| compound | space group | theory | remark | energy relative to the Fd-3m structure [meV/atom] |
|---|---|---|---|---|
| SnS2 | Pa-3 | PBE+D3(BJ) | - | 201.1 |
| MgAg$_2$ | Immm, #71 | PBE+D3(BJ) | doubtful: it includes the strain energy of another functional's geometry | -137.6 |